Simulation summary

Crystal & Symmetry & Functional & Remark & Mean electronic relative permittivity & Long-wavelength refractive index (mean over directions) \\
\hline
AgCuAl2Te4 & I-42m & DFT-PBEsol & doubtful & 10.12 & 3.182 \\